Relaxed structures from a DFT study of these cases:
- a Ge dangling bond (backed by three O) with added NH2 near the interface of GeO2 on Ge(001)
- a Ge dangling bond (backed by three O) near the interface of GeO2 on Ge(001)

They can include metastable forms and reference structures, such as a clean host or a free molecule. Learned potentials proposed many of the starting structures, and made any amorphous part.

A periodic cell (Ge124H7NO63), relaxed in r2SCAN:
195
Lattice="11.3532 0 0 0 11.3532 0 0.4811 -0.3806 28.5721" pbc="T T T"
O 8.147 2.076 0.003
O 4.993 4.853 0.144
H 4.322 9.344 0.094
O 5.765 0.609 0.534
O 3.144 2.859 0.844
O 8.586 8.257 0.806
H 11.123 5.471 1.044
Ge 7.176 1.379 1.313
Ge 2.025 7.489 1.315
Ge 9.762 9.498 1.358
Ge 1.952 1.679 1.451
Ge 4.262 4.054 1.545
Ge 3.851 9.219 1.524
Ge 10.168 4.424 1.618
Ge 7.442 7.154 1.675
Ge 0.182 8.422 2.701
Ge 3.029 11.218 2.739
Ge 8.574 11.213 2.666
Ge 0.167 2.778 2.782
Ge 5.897 2.802 2.848
Ge 2.927 5.668 2.767
Ge 5.724 8.391 2.88
Ge 8.716 5.655 3.083
Ge 10.047 1.288 4.104
Ge 4.472 1.285 4.189
Ge 1.541 4.225 4.218
Ge 1.508 9.908 4.182
Ge 7.174 9.887 4.202
Ge 7.239 4.189 4.336
Ge 4.383 6.936 4.295
Ge 10.205 7.085 4.319
Ge 11.443 -0.07 5.612
Ge 8.692 2.714 5.621
Ge 3.008 2.755 5.561
Ge 2.949 8.447 5.604
Ge 8.663 8.494 5.609
Ge 5.837 -0.073 5.686
Ge 0.187 5.602 5.716
Ge 5.793 5.567 5.732
Ge 1.551 1.358 6.988
Ge 7.255 7.048 7.031
Ge 4.387 9.843 7.042
Ge 7.271 1.334 7.082
Ge 4.38 4.128 7.094
Ge 10.086 4.157 7.056
Ge 1.595 7.027 7.098
Ge 10.053 9.879 7.078
Ge 2.959 -0.07 8.415
Ge 8.652 5.602 8.43
Ge 8.661 -0.073 8.522
Ge 5.832 2.735 8.486
Ge 0.164 2.751 8.463
Ge 2.994 5.587 8.509
Ge 5.825 8.437 8.464
Ge 11.483 8.433 8.47
Ge 4.377 1.317 9.864
Ge 10.11 1.343 9.909
Ge 1.561 4.157 9.913
Ge 7.248 4.198 9.861
Ge 4.436 7.007 9.905
Ge 10.057 6.998 9.878
Ge 7.223 9.85 9.916
Ge 1.574 9.856 9.852
Ge 5.757 -0.097 11.301
Ge 11.534 -0.108 11.295
Ge 3 2.734 11.32
Ge 8.685 2.811 11.268
Ge 5.834 5.568 11.318
Ge 11.475 5.582 11.295
Ge 8.645 8.41 11.314
Ge 3.003 8.457 11.277
Ge 7.18 1.416 12.591
Ge 1.571 7.021 12.646
Ge 1.612 1.27 12.736
Ge 7.223 6.987 12.746
Ge 10.112 9.825 12.694
Ge 4.404 4.167 12.753
Ge 10.086 4.179 12.761
Ge 4.368 9.85 12.786
Ge 8.607 -0.017 13.892
Ge 11.554 2.701 14.094
Ge 2.945 5.615 14.096
Ge 11.566 8.393 14.131
Ge 5.827 2.738 14.166
Ge 8.666 5.617 14.181
Ge 5.766 8.383 14.162
Ge 2.977 -0.106 14.292
Ge 7.3 9.879 15.32
Ge 10.052 1.256 15.374
Ge 1.61 4.13 15.506
Ge 7.244 4.179 15.581
Ge 4.258 7.025 15.627
Ge 10.171 6.977 15.581
Ge 4.5 1.275 15.677
Ge 1.544 9.769 15.729
Ge 9.153 8.961 16.573
Ge 10.887 10.772 16.716
Ge 8.931 2.885 16.784
Ge 6.008 -0.223 16.914
Ge 3.311 3.047 16.939
Ge 11.337 5.269 16.911
Ge 5.626 5.473 16.898
O 10.066 4.111 17.325
Ge 2.925 8.38 17.291
O 4.488 4.253 17.53
H 6.884 0.616 17.843
O 6.344 6.471 18.191
O 8.38 8.833 18.177
O 10.867 0.164 18.339
O 8.469 2.158 18.338
H 0.566 5.601 18.264
O 2.474 2.512 18.412
Ge 4.668 9.722 18.385
O 2.078 7.375 18.569
O 3.905 11.095 19.217
O 10.645 7.471 19.338
O 6.768 3.945 19.549
Ge 9.187 8.418 19.666
O 5.479 8.77 19.658
O 1.127 9.665 19.675
Ge 8.262 3.038 19.825
Ge 6.341 7.251 19.764
Ge 0.94 7.933 19.797
Ge 11.135 10.771 19.886
Ge 2.618 2.992 20.086
O 9.664 3.998 20.215
O 3.848 4.217 20.253
O 7.944 7.505 20.465
O 9.735 9.875 20.475
O 1.143 3.772 20.575
Ge 5.51 4.428 20.694
Ge 3.98 0.23 20.88
O 11.661 0.701 20.912
O 5.648 6.15 20.951
O 2.948 1.612 21.096
O 8.037 1.919 21.144
O 5.629 0.665 21.266
Ge 10.954 3.821 21.382
O 1.212 7.468 21.462
O 3.508 10.225 21.857
Ge 6.551 1.907 22.068
O 5.852 3.513 22.144
O 10.876 5.298 22.28
Ge 11.364 0.983 22.615
O 10.641 2.578 22.57
O 5.695 8.408 22.567
Ge 0.416 6.675 22.82
Ge 4.438 9.514 23.148
O 10.372 10.989 23.087
O 3.377 2.999 23.627
O 1.413 1.01 23.653
O 6.958 1.548 23.705
O 7.705 6.412 23.722
O 10.45 7.538 23.651
Ge 6.123 7.188 23.776
O 1.709 6.269 23.935
O 4.675 6.161 23.978
H 3.92 3.671 24.06
O 3.228 8.656 24.073
O 5.057 10.844 24.093
O 7.945 10.309 24.352
Ge 6.62 0.081 24.586
Ge 2.116 2.301 24.601
Ge 9.23 6.71 24.639
Ge 3.198 6.98 24.558
H 9.209 2.002 24.656
Ge 9.568 10.963 24.652
O 0.901 3.518 24.901
O 10.011 5.238 25.195
O 6.04 8.257 25.178
N 9.418 1.253 25.3
O 10.284 9.841 25.755
O 2.84 1.608 26.035
Ge 11.275 4.372 26.049
H 9.981 1.567 26.075
O 8.719 7.61 26.062
O 6.46 0.609 26.241
O 3.134 6.815 26.301
O 1.609 10.351 26.382
Ge 7.077 8.007 26.548
O 0.497 7.818 26.884
Ge 11.516 9.528 26.918
O 10.494 3.117 26.999
Ge 2.656 0.214 27.056
O 0.949 5.19 27.206
O 6.358 6.606 27.292
Ge 1.778 6.734 27.436
O 4.178 10.771 27.411
O 6.89 9.441 27.529
Ge 5.925 10.927 27.522
O 8.106 4.376 27.69
Ge 9.343 3.294 28.324
O 1.794 0.671 28.508
Ge 6.931 5.439 28.468
O 10.912 9.946 28.51

A periodic cell (Ge124H7NO63), relaxed in HSE06:
195
Lattice="11.3532 0 0 0 11.3532 0 0.4811 -0.3806 28.5721" pbc="T T T"
O 10.589 10.258 0.013
O 5.05 4.808 0.148
H 4.264 9.356 0.059
O 5.826 0.555 0.484
O 8.635 8.231 0.805
O 3.178 2.825 0.855
H 11.194 5.42 1.045
Ge 7.212 1.33 1.289
Ge 2.018 7.442 1.297
Ge 1.994 1.633 1.433
Ge 9.808 9.456 1.383
Ge 4.297 4.019 1.537
Ge 3.851 9.175 1.503
Ge 10.219 4.359 1.551
Ge 7.484 7.116 1.634
Ge 2.946 5.632 2.744
Ge 0.204 8.368 2.721
Ge 3.046 11.171 2.734
Ge 8.601 11.177 2.659
Ge 0.198 2.724 2.754
Ge 5.924 2.75 2.828
Ge 5.748 8.346 2.836
Ge 8.748 5.588 3.024
Ge 10.075 1.252 4.09
Ge 4.495 1.239 4.173
Ge 1.563 4.182 4.191
Ge 7.19 9.842 4.175
Ge 1.529 9.869 4.18
Ge 7.267 4.147 4.306
Ge 4.404 6.906 4.266
Ge 10.219 7.015 4.299
Ge 3.032 2.718 5.538
Ge 8.719 2.681 5.602
Ge 2.977 8.415 5.589
Ge 8.68 8.445 5.578
Ge 0.11 11.248 5.603
Ge 5.818 5.532 5.699
Ge 0.212 5.555 5.699
Ge 5.862 11.238 5.668
Ge 1.574 1.329 6.97
Ge 10.108 4.122 7.043
Ge 7.272 7.013 7.009
Ge 4.409 9.812 7.029
Ge 7.294 1.302 7.059
Ge 4.402 4.098 7.067
Ge 1.615 6.995 7.075
Ge 10.066 9.838 7.053
Ge 2.982 -0.095 8.398
Ge 0.188 2.723 8.448
Ge 8.674 5.577 8.411
Ge 0.15 8.403 8.449
Ge 5.848 8.407 8.446
Ge 8.681 -0.104 8.5
Ge 5.854 2.707 8.463
Ge 3.016 5.559 8.485
Ge 4.396 1.297 9.848
Ge 7.266 4.175 9.839
Ge 1.591 9.833 9.831
Ge 10.13 1.316 9.887
Ge 1.581 4.139 9.896
Ge 4.453 6.984 9.883
Ge 10.075 6.977 9.863
Ge 7.24 9.827 9.898
Ge 8.708 2.792 11.243
Ge 0.201 -0.127 11.275
Ge 5.776 -0.117 11.284
Ge 3.021 2.72 11.302
Ge 5.851 5.548 11.295
Ge 11.496 5.567 11.282
Ge 3.022 8.438 11.256
Ge 8.665 8.395 11.299
Ge 7.204 1.399 12.566
Ge 1.59 7.013 12.634
Ge 1.628 1.261 12.715
Ge 4.423 4.155 12.737
Ge 10.103 4.163 12.743
Ge 7.232 6.976 12.723
Ge 10.132 9.815 12.679
Ge 4.379 9.836 12.77
Ge 8.634 -0.023 13.878
Ge 5.853 2.723 14.137
Ge 11.571 2.688 14.081
Ge 2.964 5.608 14.082
Ge 5.777 8.37 14.148
Ge 11.588 8.398 14.117
Ge 8.678 5.611 14.151
Ge 2.988 -0.11 14.27
Ge 7.319 9.873 15.293
Ge 10.067 1.253 15.373
Ge 1.622 4.126 15.491
Ge 10.181 6.98 15.543
Ge 4.519 1.27 15.645
Ge 7.257 4.174 15.551
Ge 4.259 7.028 15.623
Ge 1.54 9.797 15.719
Ge 9.169 8.959 16.555
Ge 8.952 2.9 16.769
Ge 10.887 10.788 16.759
Ge 6.034 -0.219 16.887
Ge 3.328 3.035 16.909
Ge 11.348 5.288 16.882
Ge 5.633 5.457 16.869
O 10.092 4.121 17.297
Ge 2.933 8.432 17.271
O 4.49 4.248 17.495
H 6.922 0.632 17.793
O 8.373 8.778 18.133
H 0.583 5.694 18.215
O 6.397 6.394 18.169
O 8.471 2.155 18.303
O 10.861 0.176 18.371
O 2.52 2.465 18.372
Ge 4.711 9.718 18.362
O 2.05 7.549 18.596
O 3.958 11.056 19.237
O 10.669 7.588 19.363
O 6.767 3.872 19.558
Ge 9.161 8.449 19.649
O 5.495 8.705 19.591
Ge 6.361 7.199 19.72
Ge 8.273 2.991 19.81
Ge 0.937 8.092 19.845
O 1.054 9.825 19.866
Ge 2.6 2.933 20.05
Ge 11.016 10.887 19.99
O 9.656 3.958 20.186
O 3.879 4.091 20.274
O 7.947 7.486 20.43
O 9.591 9.945 20.43
O 1.144 3.771 20.461
Ge 5.525 4.381 20.692
Ge 3.944 0.197 20.892
O 5.644 6.105 20.895
O 11.308 0.863 21.031
O 2.83 1.515 21.031
O 8.028 1.864 21.121
O 5.561 0.696 21.323
Ge 10.983 3.844 21.316
O 1.25 7.562 21.476
O 3.516 10.188 21.877
Ge 6.561 1.896 22.066
O 10.907 5.399 22.082
O 5.916 3.514 22.162
O 10.709 2.756 22.625
O 5.672 8.344 22.562
Ge 11.161 1.048 22.823
Ge 0.423 6.712 22.763
Ge 4.431 9.452 23.15
O 10.622 10.683 23.058
O 3.427 2.932 23.58
O 10.442 7.517 23.631
O 1.35 1.042 23.671
O 7.02 1.472 23.684
O 7.69 6.353 23.691
Ge 6.111 7.125 23.759
O 1.698 6.266 23.877
H 3.943 3.642 23.973
O 4.664 6.113 23.98
O 3.263 8.606 24.126
O 5.103 10.766 24.084
H 9.021 1.74 24.29
O 8.008 10.249 24.278
Ge 6.663 -0.009 24.531
Ge 9.676 10.743 24.515
N 9.858 1.233 24.565
Ge 2.153 2.286 24.567
Ge 9.226 6.649 24.575
Ge 3.179 6.918 24.551
O 1.065 3.59 24.958
O 10.016 5.178 25.095
O 6.076 8.2 25.151
H 10.204 1.664 25.422
O 2.895 1.582 25.99
Ge 11.258 4.332 25.991
O 8.745 7.582 25.984
O 10.225 9.995 25.962
O 6.646 0.484 26.2
O 3.074 6.671 26.28
O 1.64 10.35 26.363
Ge 7.111 7.935 26.512
O 10.433 3.005 26.812
O 0.537 7.836 26.817
Ge 2.722 0.196 27.008
Ge 11.57 9.536 26.95
O 0.768 5.206 27.235
O 6.428 6.509 27.225
O 4.261 10.764 27.303
Ge 1.725 6.681 27.418
O 6.891 9.34 27.518
Ge 5.998 10.862 27.483
O 8.149 4.296 27.684
Ge 9.405 3.201 28.239
Ge 6.984 5.376 28.434
O 1.885 0.636 28.473
O 8.681 1.628 28.558

A periodic cell (Ge124H7NO63), relaxed in HSE06:
195
Lattice="11.3532 0 0 0 11.3532 0 0.4811 -0.3806 28.5721" pbc="T T T"
O 8.184 2.069 0.033
H 4.284 9.372 0.083
O 5.002 4.863 0.166
O 5.81 0.59 0.51
O 8.599 8.257 0.825
O 3.153 2.852 0.866
H 11.158 5.473 1.065
Ge 7.194 1.363 1.318
Ge 2.027 7.468 1.311
Ge 9.776 9.495 1.36
Ge 1.97 1.665 1.458
Ge 3.847 9.209 1.523
Ge 4.269 4.048 1.55
Ge 10.195 4.424 1.622
Ge 7.455 7.149 1.67
Ge 0.192 8.41 2.698
Ge 8.588 11.204 2.673
Ge 0.181 2.764 2.78
Ge 5.904 2.787 2.843
Ge 2.934 5.66 2.769
Ge 3.035 11.206 2.752
Ge 5.731 8.383 2.87
Ge 8.724 5.645 3.08
Ge 10.059 1.279 4.103
Ge 4.483 1.274 4.191
Ge 1.551 4.213 4.215
Ge 1.512 9.895 4.182
Ge 7.18 9.876 4.196
Ge 7.247 4.176 4.33
Ge 4.392 6.931 4.288
Ge 10.214 7.076 4.314
Ge 3.019 2.746 5.556
Ge 8.703 2.705 5.615
Ge 2.958 8.439 5.598
Ge 8.671 8.485 5.6
Ge 0.097 11.273 5.61
Ge 0.197 5.593 5.708
Ge 5.802 5.558 5.722
Ge 5.848 11.27 5.683
Ge 1.562 1.349 6.978
Ge 10.095 4.149 7.047
Ge 7.265 7.038 7.02
Ge 4.396 9.834 7.034
Ge 7.283 1.326 7.074
Ge 4.39 4.12 7.085
Ge 1.605 7.019 7.089
Ge 10.059 9.869 7.071
Ge 2.969 -0.078 8.404
Ge 8.662 5.595 8.419
Ge 8.671 -0.081 8.515
Ge 0.175 2.742 8.451
Ge 5.843 2.727 8.475
Ge 3.004 5.578 8.498
Ge 5.836 8.427 8.451
Ge 11.492 8.424 8.459
Ge 7.258 4.191 9.847
Ge 1.583 9.848 9.838
Ge 4.387 1.31 9.852
Ge 10.122 1.335 9.896
Ge 1.571 4.149 9.9
Ge 4.447 7 9.89
Ge 10.067 6.991 9.866
Ge 7.232 9.841 9.903
Ge 0.191 -0.116 11.28
Ge 5.766 -0.106 11.285
Ge 3.01 2.727 11.305
Ge 8.697 2.805 11.25
Ge 5.843 5.56 11.302
Ge 11.486 5.575 11.28
Ge 3.014 8.45 11.259
Ge 8.656 8.404 11.301
Ge 7.193 1.408 12.568
Ge 1.585 7.014 12.628
Ge 1.623 1.262 12.718
Ge 4.414 4.161 12.736
Ge 10.098 4.171 12.744
Ge 7.231 6.981 12.726
Ge 10.123 9.819 12.68
Ge 4.376 9.843 12.768
Ge 8.62 -0.02 13.874
Ge 5.839 2.726 14.139
Ge 11.566 2.694 14.076
Ge 2.957 5.611 14.08
Ge 5.775 8.375 14.142
Ge 11.58 8.389 14.109
Ge 8.675 5.611 14.155
Ge 2.986 -0.113 14.27
Ge 7.309 9.875 15.295
Ge 10.061 1.254 15.357
Ge 1.619 4.125 15.487
Ge 7.252 4.171 15.549
Ge 10.181 6.973 15.547
Ge 4.511 1.267 15.647
Ge 4.268 7.024 15.61
Ge 1.552 9.767 15.705
Ge 9.168 8.958 16.538
Ge 10.898 10.771 16.699
Ge 8.938 2.886 16.762
Ge 3.325 3.036 16.908
Ge 11.34 5.269 16.881
Ge 5.637 5.46 16.867
Ge 6.015 11.126 16.892
O 10.069 4.117 17.283
Ge 2.933 8.385 17.267
O 4.499 4.242 17.483
H 6.897 0.617 17.81
O 8.402 8.807 18.136
H 0.574 5.616 18.228
O 6.379 6.423 18.164
O 10.893 0.143 18.324
O 8.469 2.159 18.308
O 2.519 2.482 18.382
Ge 4.684 9.712 18.367
O 2.077 7.393 18.538
O 3.95 11.069 19.232
O 10.658 7.478 19.312
O 6.776 3.915 19.547
Ge 9.196 8.409 19.63
O 5.498 8.725 19.599
Ge 6.363 7.218 19.722
O 1.125 9.662 19.679
Ge 8.27 3.017 19.804
Ge 0.947 7.935 19.773
Ge 11.14 10.77 19.882
Ge 2.632 2.964 20.052
O 9.669 3.969 20.192
O 3.869 4.174 20.236
O 7.957 7.491 20.42
O 9.729 9.87 20.426
O 1.147 3.734 20.504
Ge 5.521 4.408 20.68
Ge 3.997 0.213 20.887
O 11.649 0.682 20.923
O 5.66 6.128 20.906
O 2.963 1.591 21.063
O 8.036 1.899 21.117
O 5.63 0.657 21.309
Ge 10.975 3.793 21.336
O 1.206 7.454 21.43
O 3.531 10.216 21.871
Ge 6.572 1.903 22.063
O 5.877 3.503 22.13
O 10.922 5.268 22.231
O 10.659 2.567 22.525
Ge 11.352 0.967 22.633
O 5.689 8.378 22.572
Ge 0.423 6.655 22.783
O 10.431 10.906 23.061
Ge 4.446 9.489 23.155
O 1.424 1.018 23.632
O 10.446 7.485 23.619
O 6.989 1.529 23.697
O 3.404 2.972 23.654
O 7.699 6.381 23.713
Ge 6.123 7.159 23.771
O 1.72 6.276 23.893
O 4.674 6.146 23.984
H 3.908 3.675 24.072
O 3.254 8.636 24.095
O 5.087 10.807 24.099
O 7.98 10.313 24.339
Ge 6.64 0.057 24.561
H 9.041 1.901 24.649
Ge 2.117 2.29 24.598
Ge 9.23 6.671 24.612
Ge 3.195 6.957 24.554
Ge 9.616 10.925 24.613
O 0.956 3.545 24.921
N 9.743 1.295 25.05
O 10.007 5.21 25.181
O 6.063 8.227 25.165
O 10.313 9.857 25.772
O 2.818 1.592 26.038
H 9.927 1.558 26.006
Ge 11.261 4.34 26.039
O 8.727 7.595 26.019
O 6.563 0.569 26.225
O 3.102 6.762 26.288
O 1.643 10.321 26.41
Ge 7.097 7.982 26.53
O 0.513 7.82 26.918
Ge 11.538 9.524 26.932
O 10.467 3.094 26.983
Ge 2.685 0.198 27.053
O 0.888 5.187 27.216
O 6.395 6.58 27.275
Ge 1.764 6.698 27.436
O 4.231 10.792 27.358
O 6.891 9.408 27.511
Ge 5.97 10.914 27.503
O 8.106 4.342 27.727
Ge 9.366 3.284 28.337
O 1.847 0.635 28.518
Ge 6.941 5.428 28.469
O 10.924 9.939 28.516
